Within r2SCAN, wurtzite GaN co-doped with Mg (25% of cation sites) and Sn (25% of cation sites) (stress-free, one quasi-random Ga24Mg12Sn12N48 cell, uniform polarization reversal through the layered hexagonal structure) (remark: the same calculation in r2SCAN+rVV10 missed its lab check; real films switch at far lower fields) is found to have an intrinsic coercive field from the path's steepest slope (forward) of 28.9 MV/cm and an intrinsic coercive field from the path's steepest slope (backward) of 27.5 MV/cm.